Calculated properties

1. hexagonal AlSb (No. 194): RPA@r2SCAN (remark: doubtful: it includes the strain energy of another functional's geometry) formation energy -0.07 eV atom⁻¹; vs measured: AlSb (F-43m): formation enthalpy = -50.2 kJ/mol